DFT results

* CaF2 (space group Fm-3m), interstitial Zn, with the pure elements as reservoirs: rev-vdW-DF2 with HSE06 band edges (remark: a lower state may be missing; not checked against measurements) formation energy for E_F in the middle of the band gap 2.52 eV, preferred defect charge q with the electron chemical potential at mid-gap 2 e
* Cu (space group Fm-3m), cleavage through a sheet of Bi on Cu sites in the (111) plane, 4.52 Bi per nm² or 1 per 4 primitive cells of the plane, neutral cell, cut between atomic planes 2.06 Å apart: r²SCAN+rVV10 on r²SCAN geometries (remark: not checked against measurements; the guests by themselves already part the crystal) W_sep(with Bi) − W_sep(pure) per Bi atom for rigid cleavage -3.20 eV, peak cohesive stress in unrelaxed cleavage, approximated by the stress at r2SCAN's peak-stress opening 7.80 GPa, relative change in peak traction compared with the pure crystal, estimated at the r2SCAN peak opening -67.6 %
* pristine Si(100) with tilted dimers in a p(2×2) arrangement, reaction SnCl4 → SnCl3* + Cl*, 1.18 nm² supercell: r²SCAN+rVV10 (remark: not checked against measurements) reaction energy to the adsorbed products, relative to the separated reactants -3.25 eV
* RuCpEt(CO)2 adsorbed on TiN(111), with a full layer of O in the places of the next N, molecular adsorption, coverage 1.08 nm⁻²: r²SCAN+rVV10 (remark: an idealized termination) shortest nonbonded O···Ti distance between adsorbate O and surface Ti 3.56 Å, largest change in ruthenium-carbon bond length on adsorption 0.012 Å
* bare W(110), reaction Hf(NMe2)4 → Hf(NMe2)3* + NMe2* (Hf(NMe2)4 = tetrakis(dimethylamido)hafnium) at a full inhibitor layer of butylphosphonic acid (bound by BuPO3H2 → PC4H10O3* + ½ H2; 5.4 per nm²), 1.48 nm² cell, gas at 10 Pa: transition-state theory on r²SCAN+rVV10 (remark: not checked against measurements; a structure isn't fully relaxed; a surface atom is drawn up, over an unknown barrier; from a constrained structure, not a true saddle; its electronic state is in doubt; the inhibitors move aside, over an unknown barrier; with estimated vibrations) log10 of the prefactor of the reaction from the adsorbed state in s⁻¹ at 250 °C 8.2, log k (base 10, k in s⁻¹) for the surface reaction from the adsorbed state at 250 °C -108.3
* Ga-doped 3C-SiC (F-43m, 7.6×10²⁰ cm⁻³, 1.56% of C sites substituted), periodic charge-neutral doping, pristine r2SCAN lattice constants, SOC not included: r2SCAN (remark: not checked against measurements) theoretical mean energy of the second-lowest minority-spin impurity band in the gap (above the valence band edge) 1.26 eV, theoretical bottom of the second-lowest minority-spin impurity band in the gap (above the valence band edge) 1.10 eV, theoretical top of the second-lowest minority-spin impurity band in the gap (above the valence band edge) 1.41 eV, filling of the second-lowest minority-spin impurity band in the gap 52 %, share on Ga of the second-lowest minority-spin impurity band in the gap 30 %, share of the second-lowest minority-spin intragap impurity band carried by the host atoms adjacent to the Ga dopant 24 %
* In-Zn-O in the amorphous phase (In:Zn at. ratio 2:1), In atom (bonded to 5 O; to 6 O without the defect; 2.07 Å from the defect) at an O vacancy (charge +2; the missing O was bonded to 4 In; nearest metals In at 2.0 Å, In at 2.1 Å, In at 2.3 Å, In at 2.6 Å and In at 3.4 Å): LAK on r²SCAN geometries (remark: such values missed their lab check, which had only other elements; a learned potential made the glass) ¹¹⁵In C_Q -309 MHz
* orthorhombic antipolar Hf0.5Zr0.5O2 (space group No. 61, Pbca) containing samarium on 18.8% of its cation sites and charge-balancing oxygen vacancies on 4.69% of its O sites, σ = 0, single SQS configuration, Hf13Zr13Sm6O61: PBEsol (remark: not checked against measurements; the polar phase is strongly distorted; a more distorted form of the stress-free polar phase is lower; the antipolar phase is strongly distorted) relative energy (polar Pca2_1 phase = 0) -19.6 meV per formula unit
* interstitial H atom in the vicinity of the a-ZrO2/a-Al2O3 interface, within amorphous Al2O3, 2.2 Å off interface 1, attached to 1 O in charge state q = +1, to 1 Al in charge state q = -1: HISS (remark: one site in one model; a metastable level in HSE06; the H stays a proton, with its electrons on the stack's own atoms; the same calculation in HSE06 missed its lab check) E_t − E_v (+1/0), a-ZrO2 5.44 eV, E_t − E_v (0/-1), a-ZrO2 3.78 eV
* clean germanium (001) 2×1 surface under an equibiaxial in-plane strain of −1.5%, reaction SiH4(g) → SiH3* + H* (dissociative adsorption) at the two atoms of one dimer (bare Ge and bare Ge), 2.48 nm² surface cell: RPBE//r²SCAN+rVV10 (remark: r2SCAN+rVV10 missed its lab check on barriers) barrier height referenced to the adsorbed state 0.58 eV, transition-state energy relative to the separated reactants 0.81 eV, ΔE‡_rev 1.58 eV, E_a,overall (largest energy increase from any state to a later one) 0.81 eV
* amorphous InGaZnO4 (cooled at 270 K/ps), Ga atom (bonded to 4 O; 3.32 Å from the defect) at an O vacancy (charge +2; the missing O was bonded to 1 In, 1 Ga and 2 Zn; nearest metals Ga at 2.2 Å, In at 2.4 Å, Zn at 2.7 Å, Zn at 2.9 Å and Ga at 3.3 Å): LAK on r²SCAN geometries (remark: such values missed their lab check; a learned potential made the glass) C_Q(⁷¹Ga) 10.7 MHz
* gas-phase reaction AsOF⁻ → AsO⁻ + F: ωB97M-V//ωB97X-D3(BJ) (remark: not checked against measurements) D(0 K) 4.85 eV
* bare Mo(110), reaction MoOCl4 → MoCl4* + O* at a full inhibitor layer of butanethiol (bound by BuSH → C4H9S* + ½ H2; 5.9 per nm²), 1.54 nm² cell: optB88-vdW//r²SCAN+rVV10 (remark: not checked against measurements; the inhibitors move aside, over an unknown barrier) reaction energy to the adsorbed products, relative to the separated reactants -1.44 eV
* gas-phase reaction Rh(MeCp)(chd) → Rh(cyclo[CH2CHCHCHCHCH]) + MeCpH, MeCpH: 1-methylcyclopentadiene, chd: 1,3-cyclohexadiene: ωB97M-V//PBE0-D3(BJ) (remark: not checked against measurements; a ground state's spin is unsure) 298 K enthalpy of reaction 344.6 kJ/mol
* the aqueous cleavage of the Ge-O bond of GeCl(OH)2-OGeH3 (a cluster model of GeO2) by HF with H3O⁺, 3 further explicit waters, etchant at 1 mol/L, its parts already together, associative path: LC-ωPBE-D3(BJ)/SMD//B3LYP-D4 (remark: this method missed its lab check) ΔG_RC relative to isolated reactants (T = 25 °C) 26.2 kJ/mol, G_rel of the Ge–F bond-forming, H-transfer transition state TS1 (25 °C, zero at separated reactants) 44.5 kJ/mol, ΔG for forming the first intermediate, an adduct, from the separate reactants at 25 °C 29.9 kJ/mol, Gibbs free energy change from the separated reactants to the second intermediate, an adduct, at 25 °C 5.0 kJ/mol, G_rel of the 3rd TS (Ge-O bond-breaking step, T = 25 °C, zero at isolated reactants) 31.8 kJ/mol, Gibbs free energy of the product complex relative to the separated reactants at 25 °C 18.6 kJ/mol
* conversion of adsorbed CH3C(O)CHCHCHCH and adsorbed oxygen into adsorbed CH2C(O)CHCHCHCH and adsorbed OH on Ir(211): harmonic transition-state theory on r²SCAN+rVV10//rev-vdW-DF2 (remark: the same calculation in rev-vdW-DF2 missed its lab check on barriers; the barrier may be too low, as DFT didn't follow the whole path) log10 of the forward rate coefficient in s⁻¹ per surface site at 200 °C, for unit coverages of the reactants 0.5, log10 of the forward rate coefficient in s⁻¹ per surface site at 300 °C, for unit coverages of the reactants 2.6, log10 of the forward rate coefficient in s⁻¹ per surface site at 400 °C, for unit coverages of the reactants 4.1, lg(k_rev/s⁻¹) at 300 °C, site-normalised, unit coverages -1.5
* 180° domain wall parallel to (11-20) in Al0.500Sc0.500N (wurtzite, P6_3mc), armchair IDB, one random alloy configuration, 240 sites: r²SCAN+rVV10 (remark: not checked against measurements) domain wall formation energy per unit area 125 mJ/m²
* gas-phase dissociation InH2(NMe2)⁻ → InH(NMe2)⁻ + H: ωB97M-V//ωB97X-D3(BJ) (remark: not checked against measurements) D(0 K) 1.86 eV
* amorphous Si2N2O surface (NH2: 1.7 nm⁻², OH: 3.4 nm⁻², NH: 3.4 nm⁻²) with adsorbed CF2, molecular adsorption, coverage 0.85 nm⁻²: r²SCAN+rVV10 (remark: not checked against measurements; one small patch, and a learned potential made the glass; the surface is metastable, as it has a lower form; at best metastable, as a reacted form is lower in r2SCAN+rVV10) adsorption energy (negative if bound) -0.86 eV
* ZB GaAs, N atom occupying an As lattice site (N_As), neutral defects at 1e20 cm⁻³: HSE06 (partly with r²SCAN force constants) + T-matrix and Boltzmann transport (remark: the same calculation in r2SCAN missed its lab check) mean defect-induced phonon scattering rate at 0.5 THz 0.0089 ns⁻¹, mean defect-induced phonon scattering rate at 1 THz 0.18 ns⁻¹, mean defect-induced phonon scattering rate at 1.5 THz 1.4 ns⁻¹, mean defect-induced phonon scattering rate at 2 THz 10 ns⁻¹, mean defect-induced phonon scattering rate at 3 THz 77 ns⁻¹, mean defect-induced phonon scattering rate at 4 THz 34 ns⁻¹
* one Ti atom on free-standing pristine monolayer h-BN, at the transition state for passing through: r²SCAN+rVV10 ΔE_def(sheet) 12.40 eV
* amorphous InGaZnO_x (In/Ga/Zn molar ratio 10/1/1), O atom (bonded to 3 In; 3.13 Å from the defect) at an O vacancy (charge 0; the missing O was bonded to 3 In; nearest metals In at 1.9 Å, In at 2.0 Å, In at 2.3 Å, In at 3.5 Å and In at 3.8 Å): LAK on r²SCAN geometries (remark: such values missed their lab check; a learned potential made the glass; it may ionize in a larger cell) NQCC C_Q for ¹⁷O 5.04 MHz
* amorphous InGaZnO_x (In/Ga/Zn molar ratio 1/3/2), O atom (neighbours Ga at 1.79 Å (which has 4 O), Zn at 1.88 Å (4 O), Zn at 1.97 Å (4 O); 2.54 Å from the defect) at interstitial H (charge 0; as H on metal; nearest metals Zn at 1.8 Å, Ga at 2.4 Å, Ga at 2.6 Å, Ga at 3.1 Å and Ga at 3.3 Å): r2SCAN (remark: a learned potential made the glass; this form is never the stable one in HSE06) spin-up minus spin-down s-electron count in the atomic PAW sphere 0.003 electrons, on-site p spin magnetisation within the PAW radius 0.097 electrons
* hcp Ru asymmetric 77° GB (9 -5 -4 -3)/(-3 8 -5 -7) with interstitial O, 116 sites prescreened with a machine-learned potential, this one at rank 10 from the most stable, 1.09 solute atoms per square nanometre: r2SCAN minimum O-Ru distance 2.00 Å, Bader charge q_B of the O impurity -1.00 e, V_Voronoi(O solute) 10.8 Å³
* graphite(0001), one impact of a neutral 5 eV Ar atom, incident at 60° from the normal, on a line that passes 1.42 Å from C at the top and 1.17 Å from C at the top, slab at 0 K, at the moment of the greatest force on the projectile: r²SCAN molecular dynamics (remark: the total energy wasn't well conserved; one trajectory, not a mean) kinetic energy E_kin of the bombarding particle 3.67 eV
* β-Si3N4(0001) with 6.0 NH2 and 6.0 NH per nm², surface N atom (bonded to 2 H and Si, and to Hf of the adsorbate; donating an H bond to N; level with the adsorbate-free surface's top heavy atom; one of 3 alike) beside the adsorbed product of the step N-H* + HfI4 → N-HfI3* + HI, coverage 0.67 per nm²: HSE06 ΔSCF on r²SCAN+rVV10 geometries (remark: its lab check passed, but had no case like this; the product may have lower forms) N 1s BE (vs. E_vac of the adsorbate-free surface, one-point calibration to experiment) 402.22 eV, N 1s BE shift from the substrate signal 1.78 eV
* clean Ge(001)-2×1, reaction PH3(g) → PH2* + H* (dissociative adsorption; PH2 goes to the Ge atom and H to the Sn atom) at the two atoms of one dimer (bare Ge and bare Sn), 2.56 nm² cell: transition-state theory on RPBE//r²SCAN+rVV10 (remark: r2SCAN+rVV10 missed its lab check on barriers) lg(r/s⁻¹) per free surface site, gas → TS, 1 Torr, 300 °C -3.9, lg(r/s⁻¹) per free surface site, gas → TS, 1 Torr, 400 °C -3.0, lg(r/s⁻¹) per free surface site, gas → TS, 1 Torr, 500 °C -2.3, log10 of the rate constant in s⁻¹ from the adsorbed state at 300 °C 3.4, log10 of the rate constant in s⁻¹ from the adsorbed state at 400 °C 4.8, log10 of the rate constant in s⁻¹ from the adsorbed state at 500 °C 5.7
* bare RuAl(110), C atom (bonded to O and S, and to 2 Ru of the surface) of intact adsorbed COS, coverage 1.00 per nm²: RPBE ΔSCF on r²SCAN+rVV10 geometries (remark: not checked against measurements; at best metastable, as a reacted form is lower) XPS chemical shift of C 1s vs. C bonded to O and S in the free COS molecule, corrected by adding the adsorbate-free surface's work function -5.04 eV
* monoclinic-phase HfO2(-111) without adsorbates, recoil ejection of O from the surface, kick 25° from the outward normal at a random open azimuth to the O atom, which has 2 O-Hf bonds to the surface and is outermost, 1.31 nm² cell at 0 K: RPBE on r²SCAN geometries (remark: not checked against measurements) vertical dissociation energy for removing a neutral oxygen atom at fixed geometry 9.26 eV
* the gas-phase reaction BaF2 → BaF + F: a collision-limit estimate on PBE0-D3(BJ) (remark: not checked against measurements) log₁₀ of the upper-bound high-pressure-limit rate coefficient in s⁻¹ at 200 °C -47.4, log₁₀ of the upper-bound high-pressure-limit rate coefficient in s⁻¹ at 300 °C -36.4, log₁₀ of the upper-bound high-pressure-limit rate coefficient in s⁻¹ at 400 °C -28.6
* pair of neutral Rb and Tc atoms in vacuum, lowest state found, referenced to the free atoms: scalar-relativistic r²SCAN (remark: not checked against measurements) interaction energy ΔE_int at 0.3 Å 9773.2 eV, interaction energy ΔE_int at 0.4 Å 4635.8 eV, interaction energy ΔE_int at 0.45 Å 3320.2 eV, interaction energy ΔE_int at 0.5 Å 2367.2 eV, interaction energy ΔE_int at 0.6 Å 1299.7 eV, interaction energy ΔE_int at 0.7 Å 778.0 eV
* Pt(111) with 0.9 F/nm² on the terrace, etch step *Pt + *F → PtF(g) (the Pt is an adatom, and takes F from the terrace), 1.07 nm² surface cell: r²SCAN+rVV10 (remark: not checked against measurements; its electronic state is in doubt; the open-shell product is less sure) energy change on desorption of the gaseous product 4.94 eV